Simulation summary

| crystal | space group | theory | B0 [GPa] |
|---|---|---|---|
| LiTaIrAl intermetallic | #216 | LDA | 200 |
| barium palladium fluoride (BaPdF6) | #225 | PBEsol | 44 |
| TiIr intermetallic | #63 | MACE-MPA-0 (machine-learned potential) | 231 |
| tungsten vanadium nitride (W3VN4) | #6 | PET-MAD-S 1.6 (machine-learned potential) | 262 |
| hafnium nitride (Hf3N) | #182 | PET-OMat-S (machine-learned potential) | 140 |
| RbKAuBi intermetallic | #40 | PBEsol | 15 |
| Ru4RhAl5 intermetallic | #83 | PBEsol | 219 |
| Zr2AuAg | P4mm | SevenNet-0 (machine-learned potential) | 110 |
| Ag2Y2Ba2S2TeSe3 | #8 | r2SCAN | 49 |
| CrZrWN3 | P3m1 | PBEsol | 318 |
| Ga5PSb4 | #160 | PBEsol | 56 |
| SnSSe | #24 | PET-OMAD-S (machine-learned potential) | 16 |
| Ga5InAs5Sb | #156 | PBEsol | 62 |
| magnesium cadmium zinc sulfide (MgCdZnS3) | #8 | PET-OMAD-S (machine-learned potential) | 63 |
| platinum lead bismuth oxide (PtPbBiO6) | #149 | HSE06 | 111 |
| SrYAu2Ga2 intermetallic | #164 | PBEsol | 68 |